Simulation summary

BCs3P2 [C2/c, monoclinic]; HSEsol; net moment: 0.00 μB per atom
TiS5 [Cmcm]; r2SCAN+D4; net moment: 0.00 μB per atom
CoPt2 [P6_3mc, hexagonal]; DFT (PBEsol); net moment: 0.00 μB per atom
BGe15Nb32 [Cm, monoclinic]; r2SCAN meta-GGA; net moment: 0.00 μB per atom
Ni4O9Ta2 [P-3c1, trigonal]; r2SCAN+U; net moment: 0.00 μB per atom
graphite (C) [P63/mmc]; r2SCAN+D4; net moment: 0.00 μB per atom
Co3Ga4Ni4Zn [P4/mmm, tetragonal]; r2SCAN meta-GGA (remark: the magnetic order is undecided); net moment: 0.44 μB per atom
BGe2Ni10Te3 [Amm2, orthorhombic]; r2SCAN meta-GGA (remark: the magnetic order is undecided); net moment: 0.06 μB per atom
dititanium nitride [Fd-3m, cubic]; r2SCAN meta-GGA; net moment: 0.00 μB per atom
CuMo11O48Ta12 [Fmmm, orthorhombic]; r2SCAN+U (remark: the magnetic order is undecided); net moment: 0.04 μB per atom
Sr9Mg4Sb9 [Pbam]; r2SCAN meta-GGA; net moment: 0.00 μB per atom
Ge4Hf5 [P4_12_12, tetragonal]; r2SCAN meta-GGA; net moment: 0.00 μB per atom
HNOW [P3m1, trigonal]; r2SCAN+rVV10; net moment: 0.00 μB per atom
LaBiO2I2 [P4mm]; r2SCAN+D4; net moment: 0.00 μB per atom
alpha-trigermanium tetranitride; r2SCAN+rVV10; net moment: 0.00 μB per atom
InSbTe2Zn2 [Imm2, orthorhombic]; r2SCAN+rVV10; net moment: 0.00 μB per atom
IrRu [R-3m, rhombohedral]; r2SCAN meta-GGA; net moment: 0.00 μB per atom
AgNa7O12Si4 [P1, triclinic]; r2SCAN meta-GGA; net moment: 0.00 μB per atom
SbSrZr [P4/nmm, tetragonal]; r2SCAN+rVV10 (remark: the magnetic order is undecided); net moment: 0.00 μB per atom
Sr12CoMo11O48 [C2]; r2SCAN+U; net moment: 0.01 μB per atom
PbHg5Cd12Se6S12 [Cm]; r2SCAN+rVV10; net moment: 0.00 μB per atom
AlC2GaMn4 [P-6m2, hexagonal]; r2SCAN meta-GGA; net moment: 0.00 μB per atom
thallium monochloride [Cmcm, orthorhombic]; r2SCAN+rVV10; net moment: 0.00 μB per atom
CdSb2 [I4_122, tetragonal]; r2SCAN+rVV10; net moment: 0.00 μB per atom
Ge4K4PtSn5 [I4mm, tetragonal]; r2SCAN+rVV10; net moment: 0.00 μB per atom
AlAuF8 [C2/m, monoclinic]; r2SCAN+rVV10; net moment: 0.00 μB per atom
CHfMg2N4Ti2 [C2/m, monoclinic]; r2SCAN meta-GGA; net moment: 0.00 μB per atom
Ba2BiNbO6 [R-3, rhombohedral]; r2SCAN meta-GGA; net moment: 0.00 μB per atom
Br2SiSr8Te5 [I4/mmm, tetragonal]; r2SCAN+rVV10; net moment: 0.00 μB per atom
βII-trilithium vanadate; DFT (PBEsol); net moment: 0.00 μB per atom
Ca18K2Na4O21 [P-3m1, trigonal]; r2SCAN+rVV10; net moment: 0.00 μB per atom
C5CaMg2Mn2N10 [C2/m, monoclinic]; r2SCAN+rVV10; net moment: 0.00 μB per atom